(100)-oriented ThCu2Si2 surface [I4/mmm], 8.2 Å film by PBEsol → work function 4.11 eV
(100)-oriented YNi2P2 surface [I4/mmm], 7.7 Å film by PBEsol → work function 4.04 eV
(110)-oriented FeCo2Ni3 surface [P4mm], 6.9 Å film by PBEsol → work function 4.83 eV
(010)-oriented SnSi3CGe3 surface [Cm], 11.4 Å film by PBEsol → work function 4.35 eV
(001)-oriented tetragonal WSi2 surface [I4/mmm], 11.8 Å film by PBE → work function 4.48 eV; vs experimental value: WSi2 (I4/mmm): work function 4.62 eV
(110)-oriented beta-CoAl surface, 9.9 Å film by LDA → work function 5.12 eV
ordered Hf0.5Ti0.5Si, (010)-cut slab, about 10 Å thick (on the ordered crystal's own axes) by PBE → work function 3.94 eV
(010)-oriented MnP-type CrAs surface, 7.2 Å film by r2SCAN → work function 5.03 eV
(110)-oriented MoCoSi surface [F-43m], 5.9 Å film by r2SCAN → work function 4.78 eV
(11-20)-oriented Nb2CN surface [R-3m], 4.7 Å film by PBE → work function 3.99 eV
CoPtSi2 [P21], (001) surface, 4.8 Å film by PBEsol → work function 5.05 eV
TiVO4 [Cmmm], (010) surface, 13.0 Å film by PBEsol → work function 5.32 eV
In2Sn, (001) film, about 7 Å thick ({110} on the underlying tetragonal axes), with Ga for the outermost In by PBEsol → work function 4.38 eV
(100)-oriented Co2Al3 surface [C2/m], 3.7 Å film by PBE → work function 3.94 eV
TaSnS4 [P2/m], sheet, 1 layer by PBE+D3(BJ) → work function 5.51 eV
(100)-oriented Cr3GeN surface [P-421m], 7.9 Å film by PBE (remark: doubtful) → work function 3.80 eV